At the harmonic transition-state theory on r²SCAN+rVV10//rev-vdW-DF2 level, the reaction Rh(C2H4)2(acac)* → Rh(C2H4)2* + acac* on Rh(111) precovered with 15.9 Zn per nm² (1.57 nm² cell, acac: acetylacetonate) (remark: the same calculation in rev-vdW-DF2 missed its lab check on clean surfaces' barriers; DFT didn't follow the whole path; the slab's lower magnetic state isn't used; may be too fast, as any rise to the separated fragments isn't counted) shows a log10 k_fwd (s⁻¹) at 200 °C of 8.3, a log10 k_fwd (s⁻¹) at 300 °C of 9.0, a log10 k_fwd (s⁻¹) at 400 °C of 9.5 and a log10 of the reactive sticking probability at 300 °C of -0.7.

At the harmonic transition-state theory on optB88-vdW//rev-vdW-DF2 level, CHCCHCHCCH₂C(ads) → CHCCHCHC(ads) + CH₂C(ads) on Ir(100) (remark: the same calculation in rev-vdW-DF2 missed its lab check on barriers) shows a log10 k_fwd (s⁻¹) at 200 °C of 2.8, a log10 k_fwd (s⁻¹) at 300 °C of 4.7, a log10 k_fwd (s⁻¹) at 400 °C of 6.1 and a log10 of the reverse rate coefficient in s⁻¹ per surface site at 300 °C, for unit coverages of the reacting species of 5.4.